DFT results

compound & symmetry & functional & remark & formation energy per atom [eV atom⁻¹] \\
\hline
SrNi$_{2}$Ga$_{2}$ & I4/mmm & HSE06 & doubtful: it relaxed to a cell whose proportions differ from the given one's by over 8% & -0.38 \\
CsKH2Cl4 & I422 & SCAN & - & -1.45 \\
1T-TaTe$_{2}$ & P$\bar{3}$m1 & SCAN+rVV10 & - & -0.28 \\
Hf2NbSi2Ge & Cmmm & PBEsol & - & -0.47 \\